{"formula": "octafluorocyclobutane adsorbed on fluorinated monoclinic HfO2(-111), with 18.3 F per nm²", "case": "intact molecule, surface coverage 0.76 nm^-2", "xc": "RPBE-D3//r2SCAN+rVV10", "remark": "not checked against measurements; the surface is metastable, as it has a lower form", "energy of adsorption, negative when adsorption is favorable [eV]": -0.13}
{"formula": "gas-phase reaction LaCp2(OtBu) → LaCp2 + OtBu", "xc": "a collision-limit estimate on r2SCAN-D4//PBE0-D3(BJ)", "remark": "not checked against measurements", "log10 of the upper limit to the high-pressure-limit rate constant (s⁻¹) at 200 °C": -32.6, "log10 of the upper limit to the high-pressure-limit rate constant (s⁻¹) at 300 °C": -23.8, "log10 of the upper limit to the high-pressure-limit rate constant (s⁻¹) at 400 °C": -17.6}
{"formula": "cyclo[CH₂CH₂CHCHCH](ad) → HCp(ad) + H(ad) step on the mixed N/Ti termination of TiN(100)", "xc": "optB88-vdW//rev-vdW-DF2", "remark": "not checked against measurements", "reaction energy with each species adsorbed separately [eV]": 0.87}
{"formula": "gas-phase dissociation Mo(OMe)⁺ → Mo + OCH3⁺ (rearranged)", "xc": "ωB97M-V//ωB97X-D3(BJ)", "remark": "not checked against measurements", "0 K dissociation energy [eV]": 3.08}
{"formula": "amorphous In-Ga-Zn oxide (In:Ga:Zn = 4:2:3)", "case": "O atom (bonded to 3 In and 1 Ga at 1.92 to 2.24 Å), defect-free, quenched sample 3", "xc": "HSE06 on r2SCAN geometries", "remark": "such values missed their lab check; a learned potential made the glass", "C_Q(¹⁷O) [MHz]": 1.69}
{"formula": "CH₃O on Si-terminated RhSi(011) in the MnP structure, indexed with b < a < c", "xc": "optB88-vdW//rev-vdW-DF2", "remark": "the same calculation in rev-vdW-DF2 missed its lab check", "formation energy (gas-phase references: CH₄, H₂O, H₂) [eV]": -0.30}
{"formula": "Nb at the bcc Mo Σ9 (221)[1-10] symmetric tilt GB", "case": "one segregated atom for every 0.89 nm² of boundary", "xc": "RPBE", "remark": "the same calculation in r2SCAN missed its lab check", "segregation energy at the most stable site, relative to a substitutional site in bulk Mo (negative = favorable segregation) [eV]": -0.43}
{"formula": "low-density a-InGaZnO₄ (ρ = 5.24 g/cm³)", "case": "O atom (of a hydroxyl; neighbours In at 2.18 Å (which has 3 O), In at 2.38 Å (6 O), In at 2.42 Å (5 O); H at 0.969 Å; 0.97 Å from the defect) at interstitial H (charge -1; as a hydroxyl; nearest metals Ga at 2.6 Å, In at 2.7 Å, In at 2.7 Å, In at 2.9 Å and Zn at 3.0 Å)", "xc": "HSE06 ΔSCF on r2SCAN geometries", "remark": "a learned potential made the glass; metals trap two of the electrons, and in HSE06 such forms are almost never as stable as charge +1; includes a lasting rearrangement of the glass; without the cell's charged background, about 0.2 eV higher per unit of positive charge", "E_B(O 1s) − ⟨E_B(O 1s, defect-free film)⟩ [eV]": 0.95}
{"formula": "adsorbate-free Ru(0001)", "case": "surface Ru atom (bonded to H and 9 Ru, and to Si of the adsorbate; 0.1 Å above the adsorbate-free surface's top heavy atom; one of 3 alike) beside intact adsorbed SiH3, adsorption density 0.99 nm⁻²", "xc": "PBEsol ΔSCF on r2SCAN+rVV10 geometries", "remark": "its lab check passed, but had no case like this; at best metastable, as a reacted form is lower", "Ru 3d5/2 binding energy (referenced to the Fermi level, calibrated to one measured line) [eV]": 279.71, "binding energy offset of the ruthenium 3d5/2 photoemission peak from the substrate's own peak [eV]": -0.28}
{"formula": "clean GaN(10-10)", "case": "N atom (in C2H6N; bonded to 2 C, and to Ga of the surface) of the adsorbed product of the step SiMe3(NMe2) → SiMe3* + NMe2*, adsorption density 1.01 nm⁻²", "xc": "PBEsol ΔSCF on r2SCAN+rVV10 geometries", "remark": "its lab check passed, but had no case like this; the product may have lower forms", "N 1s core-level binding energy (CLBE, from the surface's pre-adsorption vacuum level, aligned to one measured peak) [eV]": 402.47, "binding energy offset of the nitrogen 1s photoemission peak from the substrate's own peak [eV]": 0.39}
{"formula": "In-Ga-Zn oxide (amorphous, 1:1:2 metal atomic ratio)", "case": "mean spectrum of 32 random O atoms, without defects, with a broadening of 1 eV, energy calibration based on the measured peak position of ZnO", "xc": "r2SCAN with a full core hole", "remark": "not checked against measurements; a learned potential made the glass", "O K-edge XAS cross section at the maximum of the sole peak [Mb]": 0.93}
{"formula": "gaseous [CuH]2", "case": "name: copper monohydride dimer", "xc": "binary-encounter-Bethe (BEB) theory on Hartree-Fock orbitals with an ωB97M-V threshold", "remark": "not checked against measurements; its ionization threshold is unsure; Hartree-Fock's electronic state may differ from DFT's", "total electron ionization (EI) cross-section maximum [Å²]": 7.32, "electron energy at which the ionization cross section peaks [eV]": 108}
{"formula": "fragmentation of a free BrCl molecule into atomic bromine and the Cl⁻ anion upon electron capture", "xc": "B2GP-PLYP-D3(BJ)//ωB97X-D3(BJ)", "remark": "not checked against measurements", "thermochemical threshold at 0 K [eV]": -1.46}
{"formula": "reaction Ni(acac)2(g) + 4 SiH2Cl2(g) → NiSi2(s) + 2 CH3C(O)CHCCH2(g) + 2 SiCl2(g) + H2(g) + 4 HCl(g) + 2 H2O(g)", "case": "acac: acetylacetonate", "xc": "optB88-vdW//rev-vdW-DF2", "remark": "this method missed its lab check, putting depositions too far uphill", "ΔE_rxn (electronic) [eV]": 8.47, "free energy of reaction, ΔG_r, at 200 °C and a partial pressure of 1 bar for each gas [eV]": 3.74, "free energy of reaction, ΔG_r, at 300 °C and a partial pressure of 1 bar for each gas [eV]": 2.82, "free energy of reaction, ΔG_r, at 400 °C and a partial pressure of 1 bar for each gas [eV]": 1.91}
{"formula": "the gas-phase oxidative addition Ir(CH2CHCH2)(CO)3 + SiH2Cl2 → Ir(CH2CHCH2)(SiH2Cl)Cl(CO)3", "xc": "transition-state theory with Eckart tunneling on PBE0-D3(BJ)//ωB97X-D3(BJ)", "remark": "the same calculation in ωB97M-V missed its lab check on rates; may be far slower at low pressure", "log₁₀ of the rate coefficient in cm³ molecule⁻¹ s⁻¹ at 100 °C in the high-pressure limit": -31.1, "log₁₀ of the rate coefficient in cm³ molecule⁻¹ s⁻¹ at 200 °C in the high-pressure limit": -27.7, "log₁₀ of the rate coefficient in cm³ molecule⁻¹ s⁻¹ at 300 °C in the high-pressure limit": -25.5, "log₁₀ of the rate coefficient in cm³ molecule⁻¹ s⁻¹ at 400 °C in the high-pressure limit": -23.9}
{"formula": "Ta(NH₂)Br(ads) → Ta(NH₂)(ads) + Br(ads) on ε-TaN(10-11) (N termination)", "xc": "harmonic transition-state theory on r2SCAN+rVV10//rev-vdW-DF2", "remark": "the same calculation in rev-vdW-DF2 missed its lab check on barriers", "base-10 logarithm of the forward reaction rate constant in s⁻¹ at 200 °C": 7.1, "base-10 logarithm of the forward reaction rate constant in s⁻¹ at 300 °C": 8.2, "base-10 logarithm of the forward reaction rate constant in s⁻¹ at 400 °C": 9.0, "log10 of the reverse rate constant in s⁻¹ at 300 °C, per site at unit coverages": 9.6}
{"formula": "monoclinic ordered Hf₀.₅Zr₀.₅O₂", "sg": "No. 7", "case": "Hᵢ–C_O complex, polar orthorhombic phase, Hf and Zr in alternate (001) planes, charge +3, on the O site with 2 Zr at 2.04 to 2.16 Å and 1 Hf at 2.13 Å, atom: O with 1 C at 1.45 Å, 2 Zr at 2.20 to 2.28 Å and 1 Hf at 2.36 Å, 1.4 Å from the defect", "xc": "PBEsol ΔSCF on r2SCAN geometries", "remark": "such values missed their lab check", "O 1s XPS chemical shift vs. the equivalent site in the defect-free crystal [eV]": 2.60, "O 1s core-level binding energy shift relative to the average over O sites in the perfect crystal [eV]": 2.37}
{"formula": "gas-phase reaction Bi(SiH3)Cl2 → BiCl2 + SiH3", "xc": "a collision-limit estimate on CCSD(T)//PBE0-D3(BJ)", "remark": "not checked against measurements", "log10 of the upper limit to the high-pressure-limit rate constant (s⁻¹) at 200 °C": -3.9, "log10 of the upper limit to the high-pressure-limit rate constant (s⁻¹) at 300 °C": -0.1, "log10 of the upper limit to the high-pressure-limit rate constant (s⁻¹) at 400 °C": 2.5}
{"formula": "one added water molecule (whole or as two hydroxyls) in amorphous In-Zn oxide (In:Zn = 1:2)", "case": "mean over sites beside voids, Fermi level at the conduction band minimum, against water vapour", "xc": "DFT (r2SCAN)", "remark": "a learned potential made the glass; not checked against measurements, and a related check on crystals missed; without dispersion", "formation energy (charge 0, as two hydroxyls) [eV]": -1.14, "formation energy (charge 0, as a whole molecule) [eV]": -0.47}
{"formula": "4H-SiC", "sg": "P63mc", "case": "F on C's site next to interstitial O, 4H polytype, charge 0, spin 1/2, on the quasi-cubic site of C, about Cs symmetry, nucleus: Si with 4 C at 1.88 to 1.89 Å, 2.91 Å from the atom with the most spin, mean of 2 alike", "xc": "hybrid DFT (HSE06)", "remark": "probably depends on the cell's size", "Voronoi atomic spin population ρ [electrons]": 0.003, "integrated s spin density inside the atomic PAW sphere [electrons]": 0.002}
{"formula": "SiMe3Cl adsorbed on bare C54-TiSi2(001)", "case": "coverage 0.64 per nm², intact", "xc": "r2SCAN+rVV10", "remark": "the thin slab distorts; the surface is metastable, as it has a lower form; at best metastable, as a reacted form is lower in r2SCAN+rVV10", "shortest bond from adsorbate Cl to surface Ti [Å]": 2.66, "largest change in d(Si–Cl) from the free to the adsorbed molecule [Å]": 0.056}
{"formula": "pyridine adsorbed on Ge(100)-(2×1), with one H on each dimer atom", "case": "coverage 0.78 per nm², intact", "xc": "r2SCAN+rVV10", "closest-contact distance between adsorbate N and surface Ge atoms not bonded to each other [Å]": 3.55}
{"formula": "clean RuAl(110)", "case": "intact adsorbed dicobalt hexacarbonyl tert-butylacetylene, adsorption density 1.00 nm⁻²", "xc": "r2SCAN on r2SCAN+rVV10 geometries", "remark": "at best metastable, as a reacted form is lower", "adsorbate-modified work function [eV]": 4.77}
{"formula": "zinc blende Si₀.₅Ge₀.₅", "case": "Hᵢ, ordered alloy, lowest-energy configuration for each charge state", "xc": "hybrid DFT (HSE06)", "remark": "not checked against measurements", "change in charged-state formation energy at E_F = VBM, q = -1, hydrostatic ΔV/V = -1.5% [meV]": 10, "change in charged-state formation energy at E_F = VBM, q = -1, hydrostatic ΔV/V = +1.5% [meV]": -13, "formation energy shift for q = -1 at E_F = E_V under -2% in-plane biaxial strain on (001), energetically preferred orientation [meV]": -88, "formation energy shift for q = -1 at E_F = E_V under +2% in-plane biaxial strain on (001), energetically preferred orientation [meV]": -203, "ΔE_form (-1% strain, uniaxial stress ∥ [110], q = -1, E_F at VBM, most stable orientation) [meV]": -75, "ΔE_form (+1% strain, uniaxial stress ∥ [110], q = -1, E_F at VBM, most stable orientation) [meV]": -54}